DFT results

- oxygen impurity at the CSL Σ3 (112)[1-10] symmetric tilt boundary in face-centred cubic aluminum, Γ = 1/0.78 atoms/nm²: r2SCAN (remark: this method missed its lab check) segregation energy from an interstitial site in bulk Al (negative if bound) (most stable site) -0.24 eV
- O at the coincidence interface of Al(111) with Ti-terminated TiN(111), one solute atom per 0.90 nm², matched at 13:12 surface cells, rotated by 16.1°, TiN strained by -1.7% and -1.7%: RPBE (remark: not checked against measurements; an idealized interface, with no sites tried inside the TiN) segregation energy from an interstitial site in bulk Al (negative if bound) (most stable site) -0.27 eV
- H at the coincidence interface of Al(111) with Al2-terminated α-Al2O3(0001), one solute atom per 0.83 nm², matched at 3:1 surface cells, rotated by 30°, Al2O3 strained by 2.8% and 2.8%: r2SCAN (remark: not checked against measurements; an idealized interface, with no sites tried inside the Al2O3; the interface's composition is only metastable) segregation energy from an interstitial site in bulk Al (negative if bound) (most stable site) -0.73 eV